Compound & Space group & System & Method & Remark & Result \\
\hline
the reaction Ru(OH)* → RuO* + H* on Ru(0001) & - & - & rev-vdW-DF2 & - & oxygen-hydrogen distance in the activated complex (bond being broken) 1.39 Å; imaginary frequency of the transition state (magnitude, rigid slab) 1359 cm⁻¹; q_Bader(ads) at the TS -0.37 e; ΔZPE‡ (forward) -0.17 eV \\
tetragonal (P42/nmc) ZrO2 with Ge on 3.12% of the cation sites and Ti on 3.12% of the cation sites & - & stress-free, one quasi-random Zr30GeTiO64 cell & HSE06 hybrid DFT & the same calculation in r2SCAN+rVV10 missed its lab check; the cell is held, and may deform if free & εr^S (static, mean) 48.2; lowest eigenvalue of the clamped static dielectric tensor 19.1; median principal value of the static relative permittivity tensor, constant strain 61.0; largest principal static dielectric constant at fixed strain 64.5 \\
Al(CH₃)I₂* fragmentation step giving AlI₂* + CH₃* on an Mo(321) slab & - & - & rev-vdW-DF2 & this method missed its lab check; only an estimate, as no saddle converged; a reactant or product has no intact minimum & ETS − E(gas-phase reactant) -2.72 eV \\
amorphous HfO₂ with 6.7 OH/nm² & - & reaction O-H* + Hf(OtBu)4 → O-Hf(OtBu)3* + tBuOH (Hf(OtBu)4 = tetrakis(tert-butoxo)hafnium) at a full inhibitor layer of trimethoxy(propyl)silane (bound by Si(nPr)(OMe)3 + H* → SiC5H13O2* + CH4O; 2.5 per nm²), cell footprint 1.19 nm² & HSE06-D3(BJ)//r2SCAN+rVV10 & not checked against measurements; crowded by its periodic images; from a constrained structure, not a true saddle; one patch of a glass that a learned potential made & activation energy Ea referenced to the adsorbed state 4.65 eV \\
low-density a-InGaZnO₄ model with ρ = 5.24 g·cm⁻³ & - & O atom (bonded to 3 In and 1 Zn; 3.90 Å from the defect) at an O vacancy (charge +2; the missing O was bonded to 2 In, 1 Ga and 1 Zn; nearest metals Zn at 1.9 Å, Ga at 2.0 Å, In at 2.3 Å, In at 3.1 Å and In at 3.6 Å) & r2SCAN meta-GGA & such values missed their lab check; a learned potential made the glass; includes a lasting rearrangement of the glass & nuclear quadrupole coupling constant C_Q of ¹⁷O 2.34 MHz; electric-field-gradient (EFG) asymmetry η 0.45 \\
amorphous SiO₂ with 4.1 OH/nm² & - & reaction [C7H17NO2Si]H* + MoCl5 → [C7H17NO2Si]MoCl4* + HCl at a full inhibitor layer of (3-aminopropyl)triethoxysilane (bound by APTES + H* → SiC7H18NO2* + C2H6O; 1.4 per nm²), less one molecule per cell,, cell footprint 1.45 nm² & HSE06-D3(BJ)//r2SCAN+rVV10 & not checked against measurements; one patch of a glass that a learned potential made; the separated products may be too high; the slab has a lower form & ΔEr for non-interacting reactants going to non-interacting products -0.24 eV \\
wurtzite GaN with Hf on 6.25% of the cation sites and compensating vacancies on 2.08% of the cation sites & - & stress-free, one quasi-random Ga44Hf3N48 cell, uniform polarization reversal through the layered hexagonal structure & DFT-LDA & the same calculation in r2SCAN+rVV10 missed its lab check; real films switch at far lower fields & homogeneous-switching coercive field from the path's steepest slope, forward 32.0 MV/cm; intrinsic coercive field from max. dE/dP along the path, backward switching 32.0 MV/cm \\
Al₂Cu & I4/mcm, no. 140 & P-on-Cu substitution (P_Cu) & r2SCAN + defect scattering theory & not checked against measurements & Δρ0,avg/c in the dilute limit 5.97 μΩ cm per at.%; specific residual resistivity along the a axis (dilute limit) 6.39 μΩ cm per at.%; residual resistivity increase per at.% of defects along [001], dilute limit 5.11 μΩ cm per at.% \\
β-Si₃N₄(0001) bearing 6.0 NH₂ groups and 6.0 NH groups per nm² & - & reaction N-H* + BCl3 → N-BCl2* + HCl (first ligand exchange), cell cross-section 1.50 nm² parallel to the surface & r2SCAN+rVV10 & - & ΔZPE_ads before reaction 0.09 eV; zero-point vibrational energy (ZPVE) correction to the reaction energy between separated reactants and separated products -0.09 eV \\